Compound, Symmetry, Case, Method, Remark, Result, expt.
hexagonal V₂SbTe, "P6̄m2, no. 187", -, LDA, not the ground state, DOS within ~0.2 eV of E_F 0.915 states/eV per atom; mean magnitude of the group velocity on the Fermi surface 2.039 10⁵ m/s; degree of spin polarisation around E_F 34.84 %; maximum local spin moment 1.277 μB, -
PdNb₂S₄Se₂, -, 2D sheet, PBEsol, -, DOS within ~0.2 eV of E_F 0.179 states/eV per atom, -
HfMoN2, P-6m2, -, LDA, -, DOS within ~0.2 eV of E_F 0.614 states/eV per atom; mean magnitude of the group velocity on the Fermi surface 2.904 10⁵ m/s, -
Mo4IrPt2Ag, Pmm2, -, PBE, -, DOS within ~0.2 eV of E_F 0.723 states/eV per atom, -
rhombohedral CoSnO₃, "R3̄, no. 148", -, PBEsol, not the ground state; doubtful, DOS within ~0.2 eV of E_F 0.403 states/eV per atom, -
rhombohedral Hg₂AsF, "R3m, no. 160", pressure: 3 GPa, PBE, -, DOS within ~0.2 eV of E_F 0.207 states/eV per atom, -
Cu3Au-type PtNi₃, -, -, r2SCAN, -, DOS within ~0.2 eV of E_F 1.265 states/eV per atom; mean magnitude of the group velocity on the Fermi surface 2.882 10⁵ m/s; degree of spin polarisation around E_F -75.21 %; maximum local spin moment 0.872 μB, -
trigonal ZrTiWN₃, "P3m1, no. 156", -, LDA, -, DOS within ~0.2 eV of E_F 0.449 states/eV per atom, -
tetragonal MoCSi, "I4mm, no. 107", -, PBEsol, -, DOS within ~0.2 eV of E_F 0.403 states/eV per atom; mean magnitude of the group velocity on the Fermi surface 4.804 10⁵ m/s, -
HfNb3, P-6m2, -, RPBE, -, DOS within ~0.2 eV of E_F 1.430 states/eV per atom; mean magnitude of the group velocity on the Fermi surface 3.529 10⁵ m/s, -
bcc Fe, "Im3̄m, no. 229", -, WC, -, DOS within ~0.2 eV of E_F 0.944 states/eV per atom; mean magnitude of the group velocity on the Fermi surface 4.191 10⁵ m/s; degree of spin polarisation around E_F 45.08 %; maximum local spin moment 2.158 μB, "ordered moment = 2.18 μB (for Fe, spin moment, 3d plus 4s, neutron diffraction)"
monoclinic Ni₃Sn₄, "C2/m, no. 12", +1% isotropic strain within the (001) plane, AM05, -, DOS within ~0.2 eV of E_F 0.420 states/eV per atom, -
ZrTaSi2, Pmm2, -, PBEsol, -, DOS within ~0.2 eV of E_F 0.537 states/eV per atom; mean magnitude of the group velocity on the Fermi surface 5.664 10⁵ m/s, -
tetragonal Pt₆InSb, "P4/mmm, no. 123", -, PBE, -, DOS within ~0.2 eV of E_F 0.372 states/eV per atom, -
ZnSe2, P-3m1, -, LDA, -, DOS within ~0.2 eV of E_F 0.625 states/eV per atom; mean magnitude of the group velocity on the Fermi surface 7.088 10⁵ m/s; relative energy (pyrite phase = 0) 189.1 meV/atom, -
tetragonal BaAl₄, "I4/mmm, no. 139", "+1.5% [001] uniaxial strain, lateral dimensions fixed", BLYP, -, DOS within ~0.2 eV of E_F 0.280 states/eV per atom; strain energy 1.644 meV/atom; uniaxial normal stress (compression negative) 1.327 GPa, -